DFT (PBEsol) gives Ta3SbO10 in Pmm2, orthorhombic a directional harmonic mean hole mass ⟨1/m_h*⟩⁻¹ of 2.064 m₀.

DFT (PBE) predicts that LaYNb2O8 in C2, monoclinic (strained +4.5% in shear between [100] and [010]) (remark: doubtful) has a directional harmonic mean hole mass ⟨1/m_h*⟩⁻¹ of 1.789 m₀.

r2SCAN+rVV10 predicts that ZrTiCo2P2 in P-4m2, tetragonal has a directional harmonic mean hole mass ⟨1/m_h*⟩⁻¹ of 1.053 m₀.

WC predicts that CsAlSe2 in Fd-3m, cubic (remark: doubtful) has a directional harmonic mean hole mass ⟨1/m_h*⟩⁻¹ of 0.790 m₀.

DFT (LDA) gives Sc2InGaO6 in P-3m1 a directional harmonic mean hole mass ⟨1/m_h*⟩⁻¹ of 0.701 m₀.

PBE+D3(BJ) predicts that 1T-SnSSe (+0.75% equibiaxial strain in (0001)) (remark: doubtful) has a directional harmonic mean hole mass ⟨1/m_h*⟩⁻¹ of 0.565 m₀.

DFT (PBEsol) predicts that BaSrZr2O6 in Pmm2, orthorhombic (remark: doubtful) has a directional harmonic mean hole mass ⟨1/m_h*⟩⁻¹ of 1.319 m₀.

DFT (PBEsol) predicts that CdBe2N2 in P-3m1 has a directional harmonic mean hole mass ⟨1/m_h*⟩⁻¹ of 0.644 m₀, a shear modulus (VRH average) of 74.01 GPa, a modulus of elasticity (Hill average) of 196.1 GPa, an elastic constant C11 of 340.6 GPa and an elastic constant C12 of 94.57 GPa.

DFT (PBEsol) gives InGaPAs in P-4m2, tetragonal (+1.5% equibiaxial strain in (001)) a directional harmonic mean hole mass ⟨1/m_h*⟩⁻¹ of 0.068 m₀, a ΔE vs. the undeformed cell of 3.137 meV/atom and an avg. in-plane stress (+ = tension) of 1.422 GPa.

GLLB-SC gives zinc blende GeC ((110) in-plane biaxial strain of -2.25%, no out-of-plane cell relaxation) a directional harmonic mean hole mass ⟨1/m_h*⟩⁻¹ of 0.369 m₀.

SCAN gives ordered CdSe0.75Te0.25 in Cm, monoclinic (strained +3.38% in shear between [010] and [100]) a directional harmonic mean hole mass ⟨1/m_h*⟩⁻¹ of 0.206 m₀.

DFT (PBEsol) gives RbSn2As3O12 in R-3, rhombohedral (remark: doubtful) a directional harmonic mean hole mass ⟨1/m_h*⟩⁻¹ of 3.679 m₀.

SCAN gives Ba2HfPbO6 in P4/mmm, tetragonal (-0.75% equibiaxial strain in (001)) (remark: doubtful) a directional harmonic mean hole mass ⟨1/m_h*⟩⁻¹ of 0.811 m₀.

DFT (PBE) gives Cd2GeSiN4 in Pc, monoclinic a directional harmonic mean hole mass ⟨1/m_h*⟩⁻¹ of 1.152 m₀.

DFT (PBE) predicts that TiSnSi2O8 in Immm, orthorhombic has a directional harmonic mean hole mass ⟨1/m_h*⟩⁻¹ of 1.844 m₀, a shear modulus (VRH average) of 127.8 GPa, a modulus of elasticity (Hill average) of 321.4 GPa, an isotropic Poisson ratio (VRH) of 0.257 and an isotropic aggregate V_P of 8.899 km s⁻¹.

DFT (PBEsol) gives CaTiO2S in P4/mmm a directional harmonic mean hole mass ⟨1/m_h*⟩⁻¹ of 1.426 m₀.